DFT (r2SCAN) gives CoPtNiSi3 (space group Pmm2) a longest Si bond length in the first coordination shell of 2.990 angstrom.
DFT (r2SCAN) gives the lanthanum ruthenium lead silicide LaRuPbSi (space group #11) (ε_[010] = +2%, uniaxial) a longest Si bond length in the first coordination shell of 2.759 angstrom and an average transverse strain of -0.557 %.
DFT (r2SCAN) gives Sc5SiSeS3 (space group Cm) (-3.6% biaxial strain in the (010) plane) a longest Si bond length in the first coordination shell of 2.688 angstrom and a strain component in the direction normal to (010) of 1.062 %.
DFT (r2SCAN) predicts that ScHfAu4Si2 (space group Amm2) (-1.6% biaxial strain in the (001) plane) has a longest Si bond length in the first coordination shell of 2.986 angstrom and a strain component in the direction normal to (001) of 1.641 %.
DFT (r2SCAN) predicts that YPdGeSi (space group Cmcm) (+1% biaxial strain in the (010) plane) has a longest Si bond length in the first coordination shell of 2.427 angstrom and a strain component in the direction normal to (010) of -1.181 %.
DFT (r2SCAN) gives Sr3SiO (space group Pnma) (+1.2% biaxial strain in the (001) plane) a longest Si bond length in the first coordination shell of 3.561 angstrom and a strain component in the direction normal to (001) of -0.756 %.
DFT (r2SCAN) gives the lanthanum rhodium silicide LaRhSi2 (space group #63) (ε_[010] = +1%, uniaxial) a longest Si bond length in the first coordination shell of 2.502 angstrom and an average transverse strain of -0.336 %.
DFT (r2SCAN) predicts that the vanadium tungsten silicide VW2Si6 (space group #71) (under an applied pressure of 8 GPa) has a longest Si bond length in the first coordination shell of 2.638 angstrom and a volumetric change of -3.371 %.
DFT (r2SCAN) gives Ni4SiGe3 (space group Pm) (+1.5% biaxial strain in the (010) plane) a longest Si bond length in the first coordination shell of 2.441 angstrom and a strain component in the direction normal to (010) of -1.834 %.
rVV10 predicts that C46H54Si2 (space group #2) (under an applied pressure of 2 GPa) has a longest Si bond length in the first coordination shell of 1.902 angstrom and a volumetric change of -10.40 %.
DFT (r2SCAN) predicts that C2Ge3Si (space group #8) (under an applied pressure of 2.5 GPa) has a longest Si bond length in the first coordination shell of 1.906 angstrom and a volumetric change of -1.873 %.
hybrid DFT (HSE06) predicts that Sn3Ge4Si3 (space group Imm2) (+1.5% biaxial strain in the (001) plane) has a longest Si bond length in the first coordination shell of 2.595 angstrom and a strain component in the direction normal to (001) of -1.131 %.
hybrid DFT (HSE06) gives Ca3SiO (space group Imma) (-0.5% uniaxial strain along [010]) a longest Si bond length in the first coordination shell of 3.592 angstrom and an average transverse strain of 0.090 %.
hybrid DFT (HSE06) gives Ag2HgSiS3Te (space group Cm) (-1% biaxial strain in the (010) plane) a longest Si bond length in the first coordination shell of 2.131 angstrom and a strain component in the direction normal to (010) of 1.159 %.
DFT (r2SCAN) gives C2Ge13Si (space group #8) (ε_[001] = -2%, uniaxial) a longest Si bond length in the first coordination shell of 2.411 angstrom and an average transverse strain of 0.380 %.
DFT (r2SCAN) predicts that CSi4Sn3 (space group #25) has a longest Si bond length in the first coordination shell of 2.555 angstrom.